First-principles data

gaseous MoF3Cl2⁺, singlet, cation of: dichlorotrifluoromolybdenum by ωB97X-D3(BJ) → smallest fluorine–molybdenum–fluorine angle 85 °, max. bond angle F-Mo-F 170 °